orthorhombic Co$_{2}$FeNi in Pmm2 was studied in WC (remark: doubtful: it includes the strain energy of another functional's geometry), where its energy of mixing from CoNi and CoFe in the P-6m2 structure equals -51.25 meV/atom.

Within WC, hexagonal Co$_{4}$Fe$_{3}$Ni in P-6m2 (remark: doubtful: it includes the strain energy of another functional's geometry) is found to have an energy of mixing from CoNi and CoFe in the P-6m2 structure of -35.97 meV/atom.